As substituted for Si at the Σ3 (112)[11̄0] STGB in cubic fluorite-type CoSi₂, solute coverage of one atom per 1.04 nm² by RPBE (remark: not checked against measurements; the fracture surfaces are metastable) → Rice-Wang strengthening energy per solute atom (positive = strengthening, negative = embrittling), solute in its most stable site on either fracture surface -1.19 eV
ZnO, N in an interstitial position, total magnetic moment 2 μB for q = +1 and 1 μB for q = 0 by DD-r2SCAN + one-dimensional multiphonon theory with HSE06 coupling (remark: from an extrapolated curve; other routes probably dominate; such values missed their lab check badly, and real capture can be far faster) → direct multiphonon-emission cross section for conduction-band electron capture at 300 K, q = +1 2.8e-17 cm²
pair of neutral Nb and Cd atoms in vacuum, most stable electronic state found by scalar-relativistic r2SCAN → splitting between the two lowest-energy electron configurations found (R = 0.8 Å) 0.02 eV, splitting between the two lowest-energy electron configurations found (R = 0.9 Å) 0.05 eV, splitting between the two lowest-energy electron configurations found (R = 1 Å) 0.22 eV, splitting between the two lowest-energy electron configurations found (R = 1.1 Å) 0.22 eV, splitting between the two lowest-energy electron configurations found (R = 1.2 Å) 0.04 eV, splitting between the two lowest-energy electron configurations found (R = 1.3 Å) 0.31 eV
F-covered Si(100)-p(2×1) with all dimers doubly occupied (one F per dimer Si), C atom (bonded to 3 H and N; one of 2 alike) of intact adsorbed HNMe2, 0.85 nm⁻² coverage by r2SCAN+rVV10 → carbon–hydrogen bond length 1.09 Å, carbon–nitrogen bond length 1.49 Å, perpendicular height above the outermost heavy atom of the adsorbate-free substrate 0.4 Å
isolated Mo atom on a single MoTe₂ layer by rev-vdW-DF2 (remark: the same calculation in r2SCAN+rVV10 missed its lab check on metal adatoms; the adatom is metastable, as it's lower once it enters or rearranges the surface; functionals disagree on its spin) → E_ads (vs. isolated atom, negative = bound) -1.220 eV
glassy InGaZnO₄, Ga atom (neighbours O at 1.79, 1.85 and 1.86 Å; H at 1.61 Å; nearest metal Zn at 2.97 Å; 1.61 Å from the defect) at an O vacancy holding one H (charge +1; as H on metal; the missing O was bonded to 2 Ga and 1 Zn; nearest metals Ga at 1.8 Å, Zn at 2.0 Å, Ga at 2.8 Å, In at 2.9 Å and In at 3.4 Å) by r2SCAN (remark: such values missed their lab check; a learned potential made the glass; includes a lasting rearrangement of the glass) → ⁷¹Ga C_Q -13.2 MHz, η_Q 0.07
monoclinic HfO₂, Fe incorporated on the Hf sublattice, charge +1, spin 5/2, about C1 symmetry, nucleus: O with 1 Fe at 2.21 Å and 2 Hf at 2.21 to 2.25 Å, 2.21 Å from the atom with the most spin by r2SCAN on HSE06 geometries (remark: in a test radical the isotropic part was over 25% off the all-electron value) → ¹⁷O hyperfine coupling (A_xx + A_yy + A_zz)/3 -29.4 MHz, ¹⁷O anisotropic hfi parameter (A∥ − a)/2 -22.0 MHz
amorphous multicomponent oxide with In, Ga and Zn cations in a mole ratio of 4:1:1, O atom (bonded to 4 In; 2.80 Å from the defect) at interstitial H (charge -1; as a hydroxyl; nearest metals Ga at 2.4 Å, In at 2.6 Å, In at 2.7 Å, In at 2.8 Å and In at 3.2 Å) by r2SCAN (remark: such values missed their lab check; a learned potential made the glass; metals trap two of the electrons, and in HSE06 such forms are almost never as stable as charge +1; includes a lasting rearrangement of the glass) → ¹⁷O QCC (C_Q) -2.68 MHz, η_Q 0.43
Sc/F co-substituted anatase TiO₂ with 2 Sc on the Ti sublattice and 2 F on the O sublattice per 8 f.u., energetically most favorable arrangement found, stress-free cell (C2/m) by r2SCAN+rVV10 (remark: not checked against measurements) → mean bond distance around Sc 2.069 Å, shortest Sc bond length 2.033 Å, effective coordination number (ECN) of scandium 5.9, maximum atomic displacement of Sc relative to its ideal position 0.09 Å, mean bond distance around Ti 1.929 Å, shortest Ti bond length 1.804 Å
fluorinated (111) facet of bixbyite In₂O₃ carrying 3.4 F per square nanometre, top In atom (originally bonded to 3 O and 3 F) carrying 1 Br (the surface has 1 F fewer), surface unit cell of 1.78 nm² by r2SCAN+rVV10 → Bader atomic charge of In 1.94 e, outward displacement Δz of the indium atom 0.02 Å, shortest In–surface bond length 2.09 Å, no. of In-surface bonds left 5
oxidative addition (OA) of gaseous CH₄ to gaseous Ir(acac)(CO)₂ giving gaseous IrH(acac)(CH₃)(CO)₂, acac: acetylacetonate by PW6B95-D3(BJ)//ωB97X-D3(BJ) (remark: the same calculation in ωB97M-V missed its lab check on activation energies) → ΔH‡(298 K) relative to separated reactants on the singlet surface 178.4 kJ mol⁻¹
W(110) (clean surface), reaction WCl5 → WCl5* (between the inhibitors) at a full inhibitor layer of bis(dimethylamino)dimethylsilane (bound by SiMe2(NMe2)2 → SiC4H12N* + C2H6N*; 1.3 per nm²), 1.48 nm² surface unit cell by optB88-vdW//r2SCAN+rVV10 (remark: not checked against measurements; the adsorbed precursor is ionized, so this holds only at about one per cell; the top may be a constrained point on the way into the layer) → surface reaction barrier starting from the adsorbed state 0.36 eV
gaseous Hf(NMe2)(OMe), name: (dimethylamido)(methoxo)hafnium by ωB97M-V//ωB97X-D3(BJ) (remark: more diffuse functions might bind the anion more) → Hf 5d AO contribution to the excess-electron MO (optimized anion) 93 %, added-electron orbital character not attributable to occupied free-atom shells (geometry-optimized anion) 6 %, rms radius of the added electron's orbital at the anion equilibrium geometry 1.8 Å
vacuum-separated Hf₀.₅Zr₀.₅O₂ (110) slab containing 8 cation layers and constructed from the monoclinic structure (space group P21/c), Hf/Zr alternating plane by plane, ε_xx = ε_yy = +3%, unpassivated by r2SCAN on r2SCAN+rVV10 geometries (remark: not checked against measurements) → E_surf (mean of both faces, relative to the equally strained crystal) 1.48 J/m2, E − E_bulk(monoclinic P21/c, unstrained) 519.9 meV per cation, bulk energy change from the unstrained monoclinic (P21/c) phase to the parent crystal at the slab's strain 52.1 meV per cation, magnitude of the vacuum potential step across the slab 0.01 eV
the first transition state in the aqueous cleavage of the Si-O bond of Si(OSiH3)(OH)2-OSiH3 (a cluster model of SiO2) by two HF, 3 further explicit waters, etchant at 1 mol/L, its parts already together, associative path; at this point: Si-F forms and H transfer by B3LYP-D4/C-PCM → distance between the central Si and the leaving O 1.685 Å, imaginary frequency magnitude 131 cm^-1, d(Si–F) of the forming bond 2.122 Å, bond angle between the attacking and departing groups 177 degrees
amorphous SiO₂ with 4.1 OH per 100 Å² of surface, reaction O-H* + Si2Cl6 → O-Si(SiCl3)Cl2* + HCl at a full inhibitor layer of (dimethylamino)trimethylsilane (bound by SiMe3(NMe2) + H* → SiC3H9* + C2H7N; 2.8 per nm²), 1.45 nm² surface unit cell by optB88-vdW//r2SCAN+rVV10 (remark: not checked against measurements; one patch of a glass that a learned potential made; the slab has a lower form) → ΔE‡ relative to the separated reactants 1.78 eV, surface reaction barrier starting from the adsorbed state 2.51 eV, ΔE_TS = E_TS(with inhibitor) − E_TS(without inhibitor), best site on each surface 1.91 eV, reaction energy with the products still adsorbed, referenced to the separated reactants 0.49 eV, E(separated products) − E(separated reactants) 0.77 eV